{"compound": "HfO₂ (001) (baddeleyite type) with a Ta (110) overlayer", "method": "r2SCAN+rVV10 with HSE06 band edges", "electron barrier [eV]": 1.39}
{"compound": "junction between LaSc₀.₅In₀.₅O₃ and BaZr₀.₅Hf₀.₅O₃ (substrate: LaSc₀.₅In₀.₅O₃(001))", "method": "a dielectric-dependent hybrid + SOC", "remark": "this method failed a lab check: barrier for electrons", "electron barrier from the first layer into the second [eV]": -1.374}
{"compound": "Ti-terminated 211 MAX-type Ti₂GaC (0001) with a Mg (0001) overlayer", "method": "r2SCAN+rVV10", "work of separation [J/m²]": 2.66, "work of adhesion (at most twice the metal's surface energy) [J/m²]": 1.33, "contact angle [degrees]": 0, "spacing [Å]": 2.63}
{"compound": "Hf-terminated orthorhombic perovskite-type SrHfO₃ (101) with a Re (0001) overlayer", "method": "r2SCAN+rVV10 with HSE06 band edges", "electron barrier [eV]": 2.43}
{"compound": "Ca₃PN (110) (Pm3̄m)/AlTaO₄ (010) (Pbcn) junction", "method": "r2SCAN+rVV10", "work of separation [J/m²]": 1.55, "shortest distance across [Å]": 1.87, "interface dipole [eV]": -1.73}
{"compound": "TbAs (100) (Fm3̄m)/SiC₂N₄ (100) (Pn3̄m) junction", "method": "r2SCAN+rVV10", "shortest distance across [Å]": 2.19}
{"compound": "junction between ZnS₀.₂₅Se₀.₅₆₂₅Te₀.₁₈₇₅ and Al₀.₃₁₂₅Ga₀.₆₈₇₅As (substrate: Ge(110))", "method": "HSE06 + SOC", "remark": "this method failed a lab check: barrier for electrons", "electron barrier from the first layer into the second [eV]": 0.230}
{"compound": "BN (0001) (P6₃/mmc)/GeO₂ (110) (P4₂/mnm) junction", "method": "r2SCAN+rVV10", "work of separation [J/m²]": 0.34, "shortest distance across [Å]": 2.63, "interface dipole [eV]": -0.05}